crystal & symmetry & case & functional & remark & result \\
\hline
monoclinic HgScOSe & C2/m, no. 12 & - & LDA & - & calculated band gap 0.49 eV \\
monoclinic ZrIr₂SSe₅ & Cm, no. 8 & under 1.5 GPa & rVV10 & - & lowest optical phonon at the zone centre (negative if imaginary) 64.13 cm⁻¹ \\
orthorhombic La₂Co₄Ge₃As & Amm2, no. 38 & keeping the La₂Co₄Sb₃As lattice & GGA-PBEsol & without LO-TO splitting & highest zone-center phonon frequency 235 cm-1 \\
tetragonal Rh₅Cd & P4/mmm, no. 123 & under uniaxial strain of +1.2% in the [110] direction & r²SCAN & - & volume 14.6 Å³/atom \\
SrO2 & Immm & on the lattice of CaO2 & optB88-vdW & - & calculated band gap 2.04 eV \\
monoclinic Sn₃S₂I₂ & C2/m, no. 12 & - & r²SCAN+rVV10 & - & volume 33.0 Å³/atom \\
CaCo3SnGe & P-6m2 & - & PBEsol+SOC & - & density of states within about 0.2 eV of the Fermi level 0.988 states/eV per atom \\
rhombohedral In₆BAs₇ & R3m, no. 160 & - & PET-MAD-S 1.6 (machine-learned potential) & - & elastic constant C44 24.68 GPa; Poisson's ratio (Hill average) 0.320; Vickers hardness (empirical estimate) 3.608 GPa; longitudinal speed of sound in a polycrystal 4.049 km/s; transverse speed of sound in a polycrystal 2.083 km/s; elastic Debye temperature 233.3 K \\
alpha-lithia & - & under uniaxial strain of +4.5% in the [001] direction & DSH & - & calculated smallest direct gap 8.949 eV \\
Nb3Te2 & I4/mmm & +2% biaxial strain in the (001) plane & r²SCAN+D3(BJ) & - & lowest optical phonon at the zone centre (negative if imaginary) 43.63 cm⁻¹ \\
Lu4Ir2AgAuC2 & I4/mmm & +3.38% shear strain between [100] and [001] & GGA-PBEsol & - & lowest optical phonon at the zone centre (negative if imaginary) -35.55 cm⁻¹ \\
rhombohedral In₂Al₃P₄Sb & R3m, no. 160 & - & HSE & - & calculated band gap 1.28 eV \\